Q: What does transition-state theory on RPBE//r2SCAN+rVV10 give for the etch step COF2(g) → COF (on 2 Si) + F (on 1 Si) (COF2 breaking its C-F bond) on bare Si(100), with buckled dimers (p(2×2)) (1.18 nm² cell) (remark: not checked against measurements)?
A: The lg(k/s⁻¹) at 25 °C, reactant already adsorbed is 5.5, the lg(k/s⁻¹) at 250 °C, reactant already adsorbed is 8.5 and the lg(k/s⁻¹) at 600 °C, reactant already adsorbed is 10.1.

Q: What does transition-state theory on HSE06-D3(BJ)//r2SCAN+rVV10 give for the reaction O-SiMe3* + SiCl4 → O-SiCl3* + SiMe3Cl (inhibitor's displacement; following O-H* + SiMe3(NMe2) → O-SiMe3* + HNMe2; the grafted Si is bonded to one O of the surface) on SiO2(101) surface (α-cristobalite) bearing 4.9 OH/nm² as single silanols (surface supercell of 1.63 nm²) (remark: not checked against measurements)?
A: The common logarithm of the rate constant in s⁻¹ for the adsorbed reactant to cross the barrier at 300 °C is -15.6 and the common logarithm of the rate constant in s⁻¹ for the adsorbed reactant to cross the barrier at 400 °C is -11.8.